Task: estimate the RPBE result for B substituting for Si at the (113) twin boundary in C54 TiSi2 (1.4 solute atoms per nm², with a the shortest axis and c the longest) (remark: not checked against measurements).
Answer: segregation energy at the most favorable site relative to the corresponding bulk TiSi$_2$ site, negative if segregating -1.58 eV